Calculated properties

Calculations on GeSiO4 in Cmmm with LDA yield a formation energy of -2.51 eV per atom. Calculations on Y3Si6N11 in #100 (-2.25% (110) biaxial strain) with PBEsol yield a hole mass (harmonic mean over directions) of 1.499 m_e, an energy relative to the unstrained cell of 13.55 meV/atom and a mean in-plane stress, positive in tension of -8.111 GPa.